DFT results

monoclinic HfO2, under uniaxial strain of -2% in the [001] direction
functional: PBEsol
distance from hafnium to the furthest atom in its first coordination sphere: 2.199 Å
average transverse strain: 0.382 %